Formula	Functional	Remark	Fe-Cl distance to the leaving ligand in the reactant [Å]	Total Wiberg-Mayer bond order to the leaving ligand	Relaxed force constant of the bond that breaks [N/m]	Bader charge on the leaving ligand in the reactant [e]	Electronic dissociation energy to unrelaxed fragments [kJ/mol]
gas-phase reaction FeCl → Fe + Cl	PBE0-D3(BJ)	a ground state's spin is unsure	2.105	0.77	222	-0.61	346